CdSnSb2 (space group Pmc21) was studied in r2SCAN+rVV10, where its cell volume per atom equals 34 Å³ per atom.
Within r2SCAN+rVV10, Cr2CCl2 (space group R-3m) is found to have an E_form of -0.9 eV per atom.